A Se substitutional on O (SeO) in monoclinic HfO2 (on the O site with 3 Hf neighbours at a mean 2.08 Å, net spin 1 μB at charge +1 and 0 μB at charge 0) was studied in HISS (remark: it has rearranged away from the named sites; one charge is never the lowest (negative U); the host also self-traps holes; such values missed their lab check), where its vertical emission energy if radiative (hole capture at charge 0) equals 1.37 eV and its vertical photoionization energy (hole release from charge +1) equals 3.83 eV.